According to LAK on r2SCAN geometries, an In atom (bonded to 6 O at 2.07 to 2.60 Å) in amorphous In-Ga-Zn oxide (In:Ga:Zn = 2:2:1) (defect-free, quenched sample 3) (remark: such values missed their lab check, which had only other elements; a learned potential made the glass) has a C_Q (e²qQ/h) of ¹¹⁵In of -162 MHz.

At the PBEsol + dilute-defect thermodynamics level, V_Si in titanium disilicide (TiSi2) (space group Fddd, no. 70) (a shortest, b intermediate, c longest) (remark: the same calculation in r2SCAN missed its lab check on diffusion in compounds) shows an apparent activation energy of defect formation at 300 °C in the perfectly stoichiometric compound of 2.73 eV, an effective formation energy at 300 °C with 0.2 at.% excess Si of 3.67 eV and an effective formation energy at 300 °C with 0.2 at.% excess Ti of 1.88 eV.

According to r2SCAN+rVV10, the reaction Ga(CH3)3(g) → Ga(CH3)2* + CH3* (dissociative adsorption; Ga(CH3)2 goes to the As atom and CH3 to the Ga atom) at two bonded surface atoms (bare Ga and bare As) on clean Al0.5Ga0.5As(110) surface (periodic surface cell, 1.36 nm²) (remark: one random arrangement of the alloy) has a Ga-As bond length of the newly formed bond in the product of 2.42 angstrom and a C-Ga bond length of the newly formed bond in the product of 1.97 angstrom.

At the r2SCAN + Boltzmann transport with a constant relaxation time level, ZrCuSiAs (space group P4/nmm, no. 129) (crystal structure from r2SCAN) (remark: this method missed its lab check on Hall coefficients for a constant mean free path; a component's sign depends on the scattering that is assumed; so anisotropic that a polycrystal's value can lie far from the mean) shows a low-field ordinary Hall constant at 295 K for a field applied along the a direction (positive if hole-like) of -5.74 ×10⁻¹⁰ m³/C, an ordinary Hall coefficient R0 in the low-field limit (T = 295 K, H ∥ c, negative for electrons) of 3.85 ×10⁻¹⁰ m³/C and a 295 K ordinary Hall coeff. (low field, avg. over directions, − for electrons, + for holes) of -2.54 ×10⁻¹⁰ m³/C.

According to ωB97X-D3(BJ), gaseous 4-NCC6H4NH2⁺ (doublet, cation of: 4-aminobenzonitrile) has a Hirshfeld spin on the NH2 unit of 0.28, a lowest Hirshfeld spin population on one C atom that bears no H of -0.02, a highest Hirshfeld spin population on one C atom that bears no H of 0.26, a minimum Hirshfeld spin population on a single CH group of -0.05, a max. Hirshfeld spin population per CH group of 0.16 and a Hirshfeld spin population on the N atom not bonded to H of 0.16.

At the ωB97X-D3(BJ) level, gaseous triplet Pt(CH3)F5 (remark: a species has a lower, rearranged form; a species is a high-lying triplet, not what would really form) shows a total dipole moment of 4.51 D.

At the rev-vdW-DF2 level, the sublimation In(C4H7)3(s) → In(C4H7)3(g) (C4H7 has SMILES C=C([CH2-])C) (chain compound of P21/c symmetry, 4 formula units per primitive unit cell) (remark: this method missed its lab check on differences between like compounds; this functional's sublimation energies depend on the pseudopotentials) shows a static sublimation energy without vibrational contributions of 147.6 kJ mol⁻¹ and a sublimation enthalpy at 298 K, estimated as the static lattice energy magnitude minus 2RT of 142.7 kJ mol⁻¹.

At the r2SCAN+rVV10 on r2SCAN geometries level, interstitial Ga in amorphous SiBCN containing 8% H (Fermi level in the centre of the gap) (remark: not checked against measurements; the glass is a bond-switching model; the guest binds to a flaw of the glass in some cells) shows a lowest-energy charge state of 1 e.

At the r2SCAN+rVV10 level, MeOH adsorbed on bare rutile TiO2(110) (adsorbed without dissociation, 0.87/nm²) (remark: depends on the slab's thickness) shows an energy of adsorption, negative when adsorption is favorable of -1.38 eV.

At the r²SCAN level, an O atom (bonded to 3 Ga and 1 Zn at 1.90 to 2.03 Å) in a-GaZnO (Ga:Zn = 5:1) (melt-quench model no. 1, without defects) (remark: such values missed their lab check; a learned potential made the glass) shows a ¹⁷O quadrupole coupling constant (C_Q) of -1.66 MHz and an asymmetry parameter η of the electric field gradient tensor of 0.72.

At the r2SCAN-D4/SMD//B3LYP-D4 level, the aqueous cleavage of the Si-O bond of Si(OH)3-OCH3 (a cluster model of deposited SiO2) by HF (associative pathway, 3 additional explicit waters, etchant concentration 1 mol/L) (remark: this method missed its lab check; the change with temperature is unreliable) shows a log₁₀(k_TST/s⁻¹) per bond (80 °C, [etchant] = 1 M) of 3.0.

At the DLPNO-CCSD(T)/CBS//B3LYP-D4 plus ωB97M-V/SMD solvation level, the aqueous reaction with reactants Br2 and In(OH)2(SbH2)(H2O) and products SbH2Br and InBr(OH)2(H2O) (pure water as a continuum only, non-dissociated solutes at 1 mol/L) (remark: checked against only a few measurements) shows a reaction free energy at 25 °C of -235.2 kJ mol⁻¹.

According to transition-state theory with Eckart tunneling on ωB97M-V//ωB97X-D3(BJ), the gas-phase reaction Si(CH3)3(N(CH3)2) + cyclo[OSiH2OSiH2OSiH2OSiH2] → Si(CH3)3(OSiH2OSiH2OSiH2OSiH2N(CH3)2) (second reactant: a molecular model of a siloxane ring of four Si; surface modeled: silica) (remark: not checked against measurements) has a log10 of the reaction efficiency k/k_coll at 100 °C in the high-pressure limit of -21.9, a log10 of the reaction efficiency k/k_coll at 200 °C in the high-pressure limit of -19.1, a log10 of the reaction efficiency k/k_coll at 300 °C in the high-pressure limit of -17.2 and a log10 of the reaction efficiency k/k_coll at 400 °C in the high-pressure limit of -15.8.

According to CCSD(T)//ωB97X-D3(BJ), dissociative electron capture by gaseous GaFCl to give GaCl + F⁻ (remark: not checked against measurements) has a thermochemical threshold Eth(0 K) of -0.27 eV.

At the HISS level, Se_O in α-quartz silica (space group P3221, no. 154) (spin state with total moment 2 μB for defect charge +2 and 1 μB for defect charge +1, metastable form of the defect at charge +1) (remark: the spin is unsure; this method missed its lab check) shows a transition level ε(+2/+1) measured from the VBM of 2.27 eV and a transition level ε(+2/+1) measured down from the CBM of 6.71 eV.

According to PBEsol ΔSCF on r2SCAN+rVV10 geometries, a C atom (bonded to 3 H and Si; one of 3 alike) of intact adsorbed SiMe3Cl on pristine surface of amorphous InGaZnO4 (at a coverage of 0.86/nm²) (remark: not checked against measurements; one small patch, and a learned potential made the glass; at best metastable, as a reacted form is lower) has a C 1s CLS (ref.: C bonded to 3 H and 1 Si in gas-phase TMSCl) of -0.04 eV.